Computed values

Task: estimate the DFT (r2SCAN) result for Si3NbO8 (Cmmm) (remark: doubtful: it relaxed to a cell whose proportions differ from the given one's by over 8%).
Answer: ΔE_f -2.0 eV/atom